compound & space group & system & functional & largest long-lived d-shell local moment in the paramagnetic state [Bohr magnetons] & max. d-shell μ_inst [Bohr magnetons] \\
\hline
NiAl₂O₄ & I4₁/amd & cobalt substituting for nickel, 1 in 4 & PBEsol+DMFT & 2.851 & 2.876 \\
CuAsO4 & I-4 & - & PBEsol+DMFT & 0.010 & 0.827 \\